Calculated properties

LDA run on Bi3InO [Pm-3m] (remark: doubtful) finished: lowest q = 0 optical phonon frequency ν_opt (minus sign if imaginary) = -28.04 cm^-1